First-principles data

HSE06 ΔSCF on r2SCAN+rVV10 geometries predicts that an N atom (in C12H31AlN3; bonded to 2 C and Al) of reacted Al(NEt2)3 (turned into C12H31AlN3 (with H from the slab, on O)) on α-cristobalite SiO2(101) with 4.9 single silanols per nm² (coverage 0.61 per nm²) (remark: not checked against measurements; other products may be lower) has a core-level N 1s binding-energy shift (relative to N bonded to 2 C and Al in gaseous Al(NEt2)3) of -0.16 eV.